With r2SCAN, we obtain for cubic perovskite TiCaO3 (Pm-3m starting model) a calculated band gap of 2.33 eV. Experimentally, TiCaO3 (perovskite, Pnma) has a band gap of 3.5 eV (approximate).

With r2SCAN+SOC, we obtain for In5Sb3As2 (I-4m2) (-2.25% biaxial strain in the (001) plane) a calculated band gap of 0.00 eV. In experiments on unstrained InAs0.4Sb0.6 (alloy, F-43m), the optical gap is 0.1 eV (298 K, approximate composition of gap minimum; may be raised by Moss-Burstein shift, optical absorption).

Calculations on AlAs with HSE06 yield a calculated band gap of 2.13 eV. In the lab, AlAs (F-43m) shows a band gap of 2.16 eV (approximate).

Calculations on monoclinic ordered Ta0.25Nb0.75N (Pm) (uniaxial strain ε = +1% along [010]) with PBE yield a calculated band gap of 0.00 eV.